the 180° domain wall on (010) in polar orthorhombic (Pca21) ZrO2, with the tetragonal pattern reversed and the polar layers in register, which is locally Pbca, strained across the polar axis by 0% along a and +3% along b
functional: LDA on r2SCAN+rVV10 geometries
remark: not checked against measurements
domain-wall energy: -2.3 mJ/m²

the reaction HCOOH* → CHOH* + O* on Mo(321) precovered with 10.8 F per nm², 1.11 nm² cell
functional: RPBE//rev-vdW-DF2
remark: not checked against measurements
energy change of the surface reaction, each species adsorbed on its own: -0.15 eV

missing O atom with N added, near the boundary of amorphous HfO2 on amorphous InGa3Zn2O8, 2.0 Å from interface 1 on the amorphous HfO2 side
functional: HSE06 hybrid DFT
remark: one site in one model; includes a wider rearrangement of the stack; a lower state of another sort isn't counted; a lower structure may be missing; not checked against measurements
binding energy E_b referenced to an isolated N atom, positive for a bound state, with the defect charge unchanged at +2: 1.25 eV
binding energy E_b referenced to an isolated N atom, positive for a bound state, for the Fermi level at the conduction band minimum of amorphous InGa3Zn2O8: 2.33 eV

Ga–O bond cleavage in Ga(OH)2(H2O)-OGa(OH)2(H2O) (a cluster model of Ga2O3) by NH3 in aqueous solution, 3 extra explicit H2O, [etchant] = 1 M, incoming ligand coordinates to the metal first
functional: r2SCAN-D4/SMD//B3LYP-D4
remark: this method missed its lab check; includes the metal's uptake of water; the metal may hold too few waters; forms with a further bridge, which can be much lower, were left out
ΔG of the intermediate vs. separated reactants (bond intact, new ligand other than H2O on the metal, 25 °C): -28.9 kJ mol⁻¹
Gibbs free energy of TS2 (Ga–O bond cleavage) relative to the separated reactants at 25 °C: -7.3 kJ mol⁻¹

clean m-HfO2(001), surface O atom (bonded to 2 Hf, and to Ru of the adsorbate; level with the adsorbate-free surface's top heavy atom) beside intact adsorbed Ru(EtCp)2, adsorption density 0.95 nm⁻²
functional: r2SCAN on r2SCAN+rVV10 geometries
remark: the surface is metastable, as it has a lower form; partly dissociated, with a bond stretched by over 18%; a bond of the surface opens
ground-state partial charge on O from Bader analysis: -1.25 e
Bader charge on core-ionised O, counting the hole's positive charge: -0.77 e

CF2O(a) → CF2(a) + O(a) on the Rh(100) facet
functional: optB88-vdW//rev-vdW-DF2
remark: the same calculation in rev-vdW-DF2 missed its lab check
activation barrier relative to the adsorbed reactant: 0.88 eV
transition-state energy relative to the gas-phase reactant: 0.09 eV

zinc-blende aluminium arsenide (space group F-43m, #216), C substituting for As complexed with an As monovacancy, charge 0, Cs symmetry, local vibrational mode: the 3rd highest of 11 found about its light atoms, mainly a stretch of Al-C
functional: PBEsol at r2SCAN's lattice
remark: the defect has a further local mode, which wasn't calculated
harmonic vibrational frequency (64-site supercell, single k-point): 572 1/cm

Ru(cyclo[CCHCHCHCH])* → Ru* + cyclo[CCHCHCHCH]* on Al/Ru-terminated RuAl(110)
functional: harmonic transition-state theory on r2SCAN+rVV10//rev-vdW-DF2
remark: the same calculation in rev-vdW-DF2 missed its lab check on barriers; an adsorbate's ring lies on the surface, and has nearly left its metal; no saddle, and the path may rise further; the slab's lower magnetic state isn't used
200 °C forward rate constant, log10(k/s⁻¹): -4.2
300 °C forward rate constant, log10(k/s⁻¹): -1.1
400 °C forward rate constant, log10(k/s⁻¹): 1.0

SiH3Cl* → SiH3* + Cl* over Si-terminated TaSi2(10-12) in the presence of 7.9 CH3 per nm², periodic surface cell of 1.53 square nanometres
functional: harmonic transition-state theory on optB88-vdW//rev-vdW-DF2
remark: the same calculation in rev-vdW-DF2 missed its lab check on clean surfaces' barriers; the layer has a lower arrangement that the search missed; the barrier may be far too high, as the path may not begin at the reactant's lowest pose; the saddle has no imaginary mode on a rigid slab; the surface itself rearranges; further bonds break past the saddle
log₁₀ of the reaction probability per gas-surface collision at 300 °C, without blocking by the layer: -10.7

hydrolytic cleavage of the silicon–oxygen bond of the SiO2 model compound SiF3-OSi(OH)3 by H3O⁺ in aqueous acid, 2 added explicit waters, c(etchant) = 1 mol/L, along the associative path
functional: ωB97M-V/SMD//B3LYP-D4
remark: this method missed its lab check; the change with temperature is unreliable; probably too high, as the hydronium must stay beside the bond
ΔG‡ at 80 °C (maximum rise in G from the reactants or any prior minimum): 82.2 kJ mol⁻¹
per-bond log10 TST rate (rate in s⁻¹) for 1 M etchant at T = 80 °C: 0.7
ΔG‡ at 160 °C (maximum rise in G from the reactants or any prior minimum): 99.0 kJ mol⁻¹
per-bond log10 TST rate (rate in s⁻¹) for 1 M etchant at T = 160 °C: 1.0

diffusion of the pair of substitutional Ru and a vacancy on Al sites along the coincidence interface of Al3Sc(111) with O-terminated α-quartz SiO2(0001), matched at 3:4 surface cells, rotated by 30°, SiO2 strained by 1.7% and 1.7%
functional: RPBE
remark: the same calculation in r2SCAN missed its lab check; an idealized interface; a lower structure may exist
defect segregation energy with respect to bulk Al3Sc (negative = bound): -2.29 eV

otherwise H-covered Ge(001)-2×1, reaction Si2H6(g) → SiH3* + SiH3* (dissociative adsorption; SiH3 goes to the Ge atom and SiH3 to the Ga atom) at the two atoms of one dimer (bare Ge and bare Ga), 2.56 nm² cell
functional: HSE06-D3(BJ)//r2SCAN+rVV10
remark: r2SCAN+rVV10 missed its lab check on barriers; its electronic state is in doubt
E_a,rev: 1.25 eV

interstitial H in amorphous In-Zn oxide (In:Zn = 1:5), 150-atom sample no. 4
functional: HISS + transition-state theory with r2SCAN prefactors
remark: a learned potential made the glass; the activation energy is too high, to judge by measurements
log10 of the defect diffusion coefficient in cm²/s for charge state +1 at 100 °C: -16.7
log10 of the defect diffusion coefficient in cm²/s for charge state +1 at 200 °C: -13.7
log10 of the defect diffusion coefficient in cm²/s for charge state +1 at 300 °C: -11.9

cubic zirconium(IV) carbide (space group Fm-3m, #225), Ni diffusion via vacancies, occupying the Zr lattice site, associated with a missing Zr atom
functional: RPBE on r2SCAN geometries
remark: not checked against measurements; a lower path may be missing; activation energies built on it missed their lab check
E_m (3D): 4.57 eV
highest saddle-point energy for solute jumps, relative to the most stable solute–vacancy pair: 3.62 eV

the aqueous cleavage of the Si-Si bond of Si(SiH3)(OH)2-SiH3 (a cluster model of silicon) by HF, 4 further explicit waters, etchant at 1 mol/L, associative path
functional: ωB97M-V/SMD//B3LYP-D4
remark: this method missed its lab check
reactant-complex free energy at 25 °C, referenced to the free reactants: 20.6 kJ mol⁻¹
relative Gibbs energy of TS1 (Si-F formation, 25 °C, separated reactants taken as zero): 59.3 kJ mol⁻¹
ΔG(separated reactants → intermediate adduct) at 25 °C: 42.2 kJ mol⁻¹
Gibbs free energy of TS2 (Si–Si cleavage with 2 H transfers) relative to the separated reactants at 25 °C: 68.2 kJ mol⁻¹
Gibbs free energy of the product complex relative to the separated reactants at 25 °C: -113.0 kJ mol⁻¹

the reaction AlH(CH3)2* → Al(CH3)2* + H* on Al-terminated γ-TiAl(110) precovered with 17.5 Al per nm², 1.37 nm² cell
functional: RPBE//rev-vdW-DF2
remark: this method puts whole depositions too far uphill; an adsorbed state may be short-lived
energy change of the surface reaction, each species adsorbed on its own: 0.31 eV

tetragonal ruthenia (space group P42/mnm, #136), rutile-type, [100] uniaxial tension, all other stress components relaxed
functional: r2SCAN meta-GGA
remark: run without spin, though a magnetic state lies lower at the highest stress; past the first instability in r2SCAN
lateral strain in the [010] direction at 17.5% elongation: -12.3 %
lateral strain in the [010] direction at 20% elongation: -13.4 %
lateral strain in the [010] direction at 22.5% elongation: -14.5 %
lateral strain in the [010] direction at 25% elongation: -15.5 %
lateral strain in the [010] direction at 27.5% elongation: -16.3 %
lateral strain in the [010] direction at 30% elongation: -17.1 %

4H-carborundum, antisite C on the Si sublattice complexed with Ga substituting for Si, 4H polytype, charge -1, Cs symmetry, local vibrational mode: the 2nd highest of 4, mostly of atoms other than the defect's C, in a phonon gap
functional: r2SCAN meta-GGA
squared amplitude of the mode's normalized mass-weighted eigenvector on one C atom 1.62 Å from the defect's C: 0.16
maximum single-atom fractional contribution to the kinetic energy of the mode among the 3 carbon atoms 1.69 Å from the defect's carbon atom: 0.16
proportion of the mode's vibrational kinetic energy localised on one C neighbour 1.69 Å from the C of the defect (2nd highest of 3 such neighbours): 0.12
squared amplitude of the normalized mass-weighted eigenvector on a C atom close to the defect: 0.10
weight in the mode's kinetic energy distribution (KED) of a single C at 1.69 Å from the defect C, 3rd highest of 3 such atoms: 0.08
mode kinetic energy fraction on the defect C: 0.05

bare (110)-oriented tungsten surface, C atom (in C2H6Al; bonded to 3 H and Al) of the adsorbed product of the step AlHMe2 → AlMe2* + H*, adsorption density 0.88 nm⁻²
functional: r2SCAN+rVV10
remark: the product may have lower forms
r(C-H): 1.09 Å
r(C-Al): 1.95 Å
vertical distance above the highest heavy atom of the adsorbate-free surface: 3.9 Å

wurtzite Al0.75Y0.25N(0001) sandwiched between short-circuited Zr(0001) electrodes, N = 8 cation planes, ordered zigzag-chain alloy, hcp Zr electrodes strained to the film, single domain, planes counted starting at the tail-side interface of P
functional: r2SCAN+rVV10
remark: not checked against measurements; an interface reacted
polar cation–anion offset (out of plane, cation plane no. 1): 2.15 Å
polar cation–anion offset (out of plane, cation plane no. 2): 0.60 Å
polar cation–anion offset (out of plane, cation plane no. 3): 0.59 Å
polar cation–anion offset (out of plane, cation plane no. 4): 0.59 Å
polar cation–anion offset (out of plane, cation plane no. 5): 0.59 Å
polar cation–anion offset (out of plane, cation plane no. 6): 0.61 Å

gaseous Pt(CO)2(thf), name: dicarbonyl(tetrahydrofuran)platinum
functional: ωB97M-V//ωB97X-D3(BJ)
E(cation//cation) − E(cation//neutral): -1.25 eV
E_anion(relaxed, weakly bound fragments) − E_anion(neutral geometry): -0.69 eV

amorphous ternary oxide containing gallium and zinc in a mole ratio of 1 to 1, Zn atom (bonded to 3 O; to 4 O without the defect; 1.89 Å from the defect) at an O vacancy (charge 0; the missing O was bonded to 1 Ga and 3 Zn; nearest metals Zn at 1.6 Å, Zn at 1.6 Å, Zn at 1.9 Å, Ga at 2.2 Å and Ga at 3.2 Å)
functional: r2SCAN meta-GGA
remark: not checked against measurements; a learned potential made the glass; with the core hole its sign may differ
initial-state zinc 1s core-electron binding energy minus its mean value in the film without defects: 0.64 eV
initial-state Zn 1s core-level binding energy shift relative to the same atom in the defect-free structure: 0.74 eV

cubic MgZn7Se8 (space group F-43m, #216), Ta at an interstitial site, chemically ordered alloy
functional: HSE06 hybrid DFT
remark: a lower state may be missing; a further charge may be stable; this method missed its lab check
q_max (stable charge states): 3 e
lowest value of q among the stable charge states: 0.00 e

polar Pca2₁ phase of Hf0.5Zr0.5O2 with 6.25 cat.% Lu and compensating vacancies on 1.56% of O sites, (001) epitaxial film, -2% biaxial strain, alloy modeled by one Hf15Zr15Lu2O63 SQS, polarization reversal of 32 formula units along the lowest path found without constraints
functional: HSE06 on r2SCAN+rVV10 geometries
remark: not checked against measurements; the path passes a structure below both polar states
ferroelectric switching energy barrier: 30.9 meV per formula unit

cubic yttrium sesquioxide, Ge substituting for Y complexed with N substituting for O, charge +1, spin 1/2, on the Y site with 6 O at a mean 2.28 Å, about C1 symmetry, nucleus: Y with 5 O at 2.18 to 2.34 Å and 1 N at 2.61 Å, 2.61 Å from the atom with the most spin
functional: r2SCAN on HSE06 geometries
integrated spin magnetization in the atom's Voronoi volume: 0.011 electrons

Zn–Se bond cleavage in Zn(OH)(H2O)2-SeH (a cluster model of ZnSe) by OH⁻ in aqueous solution, 1 M etchant, +3 explicit H2O, hydrolytic cleavage
functional: B3LYP-D4/C-PCM
remark: this method missed its lab check; the metal has fewer neighbors than in many solids, so may react far more easily than its film; the metal may hold too few waters; ωB97M-V's barriers on metals are below measured ones
ΔG at 25 °C from the lower to the upper of the two points defining the ωB97M-V barrier: 48.8 kJ mol⁻¹

hexagonal cobalt metal (space group P63/mmc, #194), under (0001)[2-1-10] shear, all other stress components relaxed
functional: DFT (PBEsol)
remark: past the first instability in PBEsol
true shear stress at a shear strain of 12.2%: 10.0 GPa
true shear stress at a shear strain of 14%: 10.4 GPa
true shear stress at a shear strain of 14.9%: 10.5 GPa
true shear stress at a shear strain of 16.2%: 10.4 GPa
true shear stress at a shear strain of 17.5%: 10.0 GPa

HfSiO4 (space group I41/amd), Al on Si's site next to interstitial H, in its lowest form at each charge
functional: HSE06 hybrid DFT
remark: the pair may not be bound; not checked against measurements
E(0/-2) - E_VBM: 5.31 eV
rate of change with pressure of E_T − E_V for the (0/-2) level: 11 meV/GPa
d[E_C − ε(0/-2)]/dP: 14 meV/GPa

β-Si3N4(0001) surface with 6.0 Cl atoms and 6.0 NH groups per nm², etch step (*N)SiCl3 + HCl(g) → *NH + SiCl4(g) (HCl breaking the last Si-N back bond; once the site has reacted with 2 HCl), lateral cell size: 1.50 nm²
functional: HSE06-D3(BJ)//r2SCAN+rVV10
remark: includes the strain of a crowded layer; one edge is a state of the slab's back
calculated gap between the highest occupied and lowest unoccupied levels of the thin slab before reaction, including surface states: 5.02 eV
energy of the highest occupied state of the initial slab, referenced to vacuum: -7.13 eV
slab LUMO energy vs. vacuum before the reaction step: -2.11 eV
calculated E_g of the thin slab at the TS, surface states included: 5.03 eV
calculated post-step slab gap (thin slab, incl. surface states, free of gaseous products): 5.00 eV
slab HOMO energy vs. vacuum after reaction, with any gas-phase product removed: -6.90 eV

amorphous In-Ga-Zn oxide (In:Ga:Zn = 3:2:1), O atom (neighbours Zn at 2.04 Å (which has 4 O), Zn at 2.05 Å (3 O), In at 2.06 Å (6 O), In at 2.13 Å (6 O); 3.56 Å from the defect) at an O vacancy holding one H (charge -1; as H on metal; the missing O was bonded to 1 In, 1 Ga and 1 Zn; nearest metals In at 1.9 Å, Ga at 2.0 Å, Zn at 2.4 Å, In at 2.5 Å and Ga at 3.0 Å)
functional: r2SCAN ΔSCF
remark: not checked against measurements; a learned potential made the glass; it may ionize in a larger cell; metals trap two of the electrons, and in HSE06 such forms are almost never as stable as charge +1; includes a lasting rearrangement of the glass; without the cell's charged background, about 0.2 eV higher per unit of positive charge
O 1s BE shift vs. mean O BE of the defect-free film: -0.15 eV

B3-type AlN with cation-site occupancies of 8.33% Mg and 4.17% V, zero external stress, random alloy modelled by one Al42Mg4V2N48 SQS
functional: DFT-LDA
remark: not checked against measurements
energy difference from the wurtzite phase, E − E_wurtzite: 86.3 meV per formula unit

gas-phase abstraction Nb((CH3)3CN)(N(CH3)2)3 + CH3 → Nb(CH3C(CH2)(CH3)N)(N(CH3)2)3 + CH4
functional: transition-state theory with Eckart tunneling on ωB97M-V//ωB97X-D3(BJ)
remark: not checked against measurements
log10 k_HPL at 100 °C (k in cm³/molecule/s): -19.4
log10 k_HPL at 200 °C (k in cm³/molecule/s): -18.2
log10 k_HPL at 300 °C (k in cm³/molecule/s): -17.3
log10 k_HPL at 400 °C (k in cm³/molecule/s): -16.6